Simulation summary

When tetragonal Cs<sub>2</sub>TaAt<sub>6</sub> (space group I4/mmm) is calculated with r2SCAN+rVV10, the volume is 45 Å³/atom. When orthorhombic SrAuIn<sub>2</sub> (space group Cmcm) is calculated with r2SCAN, the interband ε2 (3 eV) is 13 and the interband ε2 (5 eV) is 3.7. When Ca5AgCl12 (space group C2/m) is calculated with r2SCAN+rVV10, the electrons per atom (filled shells, Ag 4d) is 9.5, the band centre from the valence band top (filled shells, Ag 4d) is -2.93 eV, the electrons per atom (filled shells, Cl 3p) is 5.7 and the band centre from the valence band top (filled shells, Cl 3p) is -1.86 eV. When SrAs2 (space group P21/c) is calculated with r2SCAN+rVV10, the mean electron mass is 0.48 m_e. When SrMgBiI (space group R-3m) is calculated with r2SCAN+rVV10, the nearest neighbours (Mg–Bi) is 2.93 Å and the nearest neighbours (Sr–I) is 3.28 Å. We ran HSE06 on monoclinic SrTi<sub>2</sub>F<sub>10</sub> (space group C2/c) and found that its calculated band gap is 6.1 eV. We ran r2SCAN on SrCoGa6 (space group P4/mmm) and found that its mean Bader charge (Sr) is 1.32 e, its mean Bader charge (Co) is -0.55 e and its mean Bader charge (Ga) is -0.13 e. We ran r2SCAN on spinel Cu<sub>2</sub>GeO<sub>4</sub> and found that its electrons per atom (filled shells, Cu 3d) is 9.2, its band centre from the valence band top (filled shells, Cu 3d) is -2.09 eV, its electrons per atom (filled shells, Ge 4s) is 0.5, its band centre from the valence band top (filled shells, Ge 4s) is -8.31 eV, its electrons per atom (filled shells, Ge 4p) is 1.0 and its band centre from the valence band top (filled shells, Ge 4p) is -5.14 eV. We ran r2SCAN on orthorhombic LiCuPu<sub>2</sub>O<sub>8</sub> (space group Cmmm) and found that its net moment is 0.0 μB/atom. We ran r2SCAN on orthorhombic LaMgNiCd (space group Cmc2<sub>1</sub>) and found that its states at the Fermi level is 0.53 per eV per atom. We ran r2SCAN on monoclinic CrNb<sub>2</sub>Te<sub>4</sub> (space group C2/m) and found that its elastic constant (C11) is 112 GPa, its elastic constant (C12) is 34.5 GPa, its elastic constant (C13) is 25.2 GPa, its elastic constant (C22) is 116 GPa, its elastic constant (C23) is 43.7 GPa and its elastic constant (C33) is 140 GPa. We ran r2SCAN on trigonal ScHf<sub>3</sub>C<sub>2</sub>Se<sub>2</sub> (space group P3m1) and found that its mean Bader basin volume (Sc) is 10.2 Å³, its mean Bader basin volume (Hf) is 12.7 Å³, its mean Bader basin volume (C) is 15.7 Å³ and its mean Bader basin volume (Se) is 24.0 Å³. When Na3As-type Na<sub>3</sub>Sb is calculated with r2SCAN+rVV10, the bulk over shear modulus is 1.51, the longitudinal sound speed is 3.86 km/s, the transverse sound speed is 2.29 km/s, the mean sound speed is 2.54 km/s, the Debye temperature is 246 K and the minimum lattice thermal conductivity is 0.50 W/(m K). When monoclinic Rb<sub>2</sub>U<sub>3</sub>NbO<sub>12</sub> (space group C2/m) is calculated with r2SCAN+U shifted to the HSE06 gap, the onset of direct absorption at 1 per μm is 2.86 eV, the calculated onset above band gap is 0.03 eV, the onset of direct absorption at 10 per μm is 4.38 eV, the direct absorption at 589 nm is 0.00 per μm and the efficiency of an ideal solar cell 0.5 μm thick by direct absorption is 1.3 %. We ran HSE06 on FeAmTeO6 (space group P-31c) and found that its calculated band gap is 2.7 eV. We ran r2SCAN on monoclinic WRh<sub>2</sub>Pd<sub>4</sub> (space group C2/m) and found that its states at Fermi level with spin-orbit coupling is 0.69 per eV per atom. We ran HSE06 on triclinic C<sub>8</sub>H<sub>5</sub>N<sub>4</sub>NaO<sub>4</sub> (space group P-1) and found that its calculated band gap is 2.4 eV. We ran r2SCAN on orthorhombic Al<sub>5</sub>As<sub>3</sub>S<sub>3</sub> (space group Pmm2) and found that its electrons per atom (filled shells, Al 3p) is 1.7, its electrons per atom (filled shells, As 4s) is 1.4, its band centre from the valence band top (filled shells, As 4s) is -10.85 eV, its electrons per atom (filled shells, As 4p) is 3.9, its band centre from the valence band top (filled shells, As 4p) is -2.59 eV and its electrons per atom (filled shells, S 3p) is 4.7. When tetragonal Ir<sub>2</sub>NiSi (space group I4/mcm) is calculated with r2SCAN, the log moment slope with log volume is 3.55 and the hydrostatic bulk modulus is 276 GPa. We ran r2SCAN on Ag4Zn2Al (space group Cmmm) and found that its states at the Fermi level is 0.30 per eV per atom. We ran r2SCAN on Cu3Ge (space group P63/mmc) and found that its bulk modulus is 145 GPa. We ran r2SCAN on CaCeN2 (space group I41/amd) and found that its energy above hull is 0.0 meV/atom, its cohesive energy is 5.43 eV/atom and its density is 5.53 g/cm³. We ran r2SCAN on orthorhombic CuPtSbS<sub>2</sub> (space group Cmc2<sub>1</sub>) and found that its quadrupole coupling size (Sb) is 318 MHz and its highest NQR line (Sb) is 95.1 MHz. We ran r2SCAN on hexagonal La<sub>3</sub>ZnGa<sub>3</sub>Ge<sub>2</sub> (space group P-62m) and found that its states at the Fermi level per eV per atom of its element (Ge 4p) is 0.15.